Calculated properties

Calculations on a surface Zr atom (bonded to 6 O, and to O of the adsorbate; 1.5 Å below the adsorbate-free surface's top heavy atom) beside intact adsorbed EtCOOH on (1̄11)-oriented monoclinic ZrO₂ after surface hydroxylation (4.5 × 10¹⁴ OH/cm² in bridging sites) (θ = 0.75 nm⁻²) with HSE06 ΔSCF on r2SCAN+rVV10 geometries (remark: its lab check passed, but had no case like this; its calibration, in a metal, may not carry over; at best metastable, as a reacted form is lower; a bond of the surface opens; less sure for a transition metal in a compound) yield a binding energy Eb of the zirconium 3d5/2 level with respect to the vacuum level of the surface without adsorbates (calibrated to one measured line) of 186.23 eV.